## InRhO3 perovskite
r2SCAN results
mean atomic volume: 11.0 Å³/atom

## Cu2Zn2Ge3I12 (P-1)
DD-r²SCANH with spin-orbit coupling results
calculated E_gap: 2.78 eV

## BaAg2SiSe2S2 (C2, No. 5)
DD-r²SCANH with spin-orbit coupling results
calculated E_gap: 2.11 eV

## CsSc4Se6 (P2/m, No. 10)
r2SCAN results
theoretical density: 4.22 g/cc
formation energy with respect to competing phases: 21 meV atom⁻¹
crystal binding energy relative to isolated atoms: 4.82 eV per atom
density of states at the Fermi energy: 0.31 per eV per atom

## Mn4AlBi4 (I4/m, No. 87)
r2SCAN results
incompressibility: 43 GPa

## W3MnIr4 (P2/m, No. 10)
r2SCAN results
largest atomic magnetic moment: 3.52 μ_B
magnetization: 0.00 T
magnitude of the spin polarisation of the Fermi-level density of states: 0.00 %
E(lowest non-FM order) − E(FM): -222 meV per magnetic atom

## PbZr2TiO8 (I-42m, No. 121)
r2SCAN results
theoretical density: 6.80 g/cc
crystal binding energy relative to isolated atoms: 6.35 eV per atom

## Cs3Hf6Zr4C5O10 (Cmcm, No. 63)
r2SCAN results
mean atomic volume: 16.1 Å³/atom

## Cu2CdSnTe3Se (Cm)
r²SCAN with spin-orbit coupling results
r2SCAN+SOC band gap: 0.00 eV

## ScNi (Pm-3m)
derived from r²SCAN, and from the RPA on the lowest face (on RPBE's orbitals, with r²SCAN's relaxation) results
Gb/γ_s with b the interatomic spacing and γ_s from the RPA: 7.7

## ordered Zr0.5Ti0.5O2 (C2/c, No. 15)
r2SCAN results
theoretical density: 5.29 g/cc
formation energy with respect to competing phases: -3 meV atom⁻¹
crystal binding energy relative to isolated atoms: 7.16 eV per atom
expt.: Zr0.5Ti0.5O2 (orthorhombic, Pbcn): density 5.15 g/cm³ (theoretical density from unit cell)

## Li4BiInO6 (P2/c, No. 13)
r2SCAN results
incompressibility: 97 GPa